Simulation summary

With DFT (r2SCAN), we obtain for an O atom (bonded to 2 In and 1 Ga; 2.83 Å from the defect) at an O vacancy (charge 0; the missing O was bonded to 1 In and 2 Ga; nearest metals In at 1.5 Å, Ga at 1.7 Å, Ga at 2.8 Å, Zn at 3.2 Å and Zn at 3.3 Å) in amorphous In-Ga-Zn oxide (In:Ga:Zn = 2:1:1) (remark: such values missed their lab check; a learned potential made the glass) a quadrupole coupling C_Q of ¹⁷O of -3.94 MHz and a field-gradient asymmetry η of 0.75.